Simulation summary

Calculations on trigonal CsFeIrO6 in P312 with r2SCAN+U yield a N(EF) including spin-orbit coupling of 0.32 per eV per atom. With r2SCAN meta-GGA, we obtain for orthorhombic Au2InSn in Pmmn a N(EF) including spin-orbit coupling of 0.29 per eV per atom. Calculations on rhombohedral LaAuAl4Si2 in R-3m with r2SCAN meta-GGA yield a N(EF) including spin-orbit coupling of 0.22 per eV per atom. With r2SCAN meta-GGA, we obtain for Nb4PtC2 in Cmcm a N(EF) including spin-orbit coupling of 0.42 per eV per atom and a cohesive energy with SOC of 7.18 eV atom⁻¹. With r2SCAN meta-GGA, we obtain for orthorhombic Ni4PtZn3 in Pmma a N(EF) including spin-orbit coupling of 0.73 per eV per atom and a cohesive energy with SOC of 3.70 eV atom⁻¹. With r2SCAN meta-GGA, we obtain for orthorhombic MgAuZn2 in Cmcm a N(EF) including spin-orbit coupling of 0.30 per eV per atom. With r2SCAN meta-GGA, we obtain for tetragonal SrIr4P3 in P4/mmm a N(EF) including spin-orbit coupling of 0.33 per eV per atom. Calculations on monoclinic YMgAu6 in C2/m with r2SCAN meta-GGA yield a N(EF) including spin-orbit coupling of 0.35 per eV per atom. Calculations on monoclinic Hf3CuSi3 in C2/m with r2SCAN meta-GGA yield a N(EF) including spin-orbit coupling of 0.33 per eV per atom and a cohesive energy with SOC of 5.89 eV atom⁻¹. Calculations on ZrNiPtZn in I-4m2 with r2SCAN meta-GGA yield a N(EF) including spin-orbit coupling of 0.36 per eV per atom and a cohesive energy with SOC of 4.85 eV atom⁻¹. Calculations on orthorhombic PtAu5 in Cmmm with r2SCAN meta-GGA yield a N(EF) including spin-orbit coupling of 0.37 per eV per atom. Calculations on monoclinic NiIr5Ga6 in P2/m with r2SCAN meta-GGA yield a N(EF) including spin-orbit coupling of 0.30 per eV per atom. Calculations on trigonal Ti4CSb2N in P-3m1 with r2SCAN meta-GGA yield a N(EF) including spin-orbit coupling of 0.49 per eV per atom. With r2SCAN meta-GGA, we obtain for orthorhombic V3WFe2 in Cmmm a N(EF) including spin-orbit coupling of 0.73 per eV per atom and a cohesive energy with SOC of 5.15 eV atom⁻¹. With r2SCAN meta-GGA, we obtain for Sc6IrSe2 in P-62m a N(EF) including spin-orbit coupling of 0.94 per eV per atom. With r2SCAN meta-GGA, we obtain for Ca2InSnN in P4/mmm a N(EF) including spin-orbit coupling of 0.28 per eV per atom. Calculations on orthorhombic Ca2NiIrZn in Imm2 with r2SCAN meta-GGA yield a N(EF) including spin-orbit coupling of 0.40 per eV per atom and a cohesive energy with SOC of 3.68 eV atom⁻¹. With r2SCAN+rVV10, we obtain for monoclinic Tl5AsSe in P21/m a N(EF) including spin-orbit coupling of 0.21 per eV per atom. With r2SCAN meta-GGA, we obtain for hexagonal TmPt2Sn in P63/mmc a N(EF) including spin-orbit coupling of 0.41 per eV per atom. With r2SCAN meta-GGA, we obtain for tetragonal La2RhPt3Sb4 in P-4m2 a N(EF) including spin-orbit coupling of 0.41 per eV per atom. With r2SCAN meta-GGA, we obtain for monoclinic Sr3Au4Al2 in C2/m a N(EF) including spin-orbit coupling of 0.56 per eV per atom. With r2SCAN meta-GGA, we obtain for hexagonal Hf6CrAs2 in P-62m a N(EF) including spin-orbit coupling of 0.56 per eV per atom. With r2SCAN+rVV10, we obtain for monoclinic Rh2VTe6 in C2/m a N(EF) including spin-orbit coupling of 0.42 per eV per atom. Calculations on UPb in I41/amd with r2SCAN meta-GGA yield a N(EF) including spin-orbit coupling of 1.04 per eV per atom.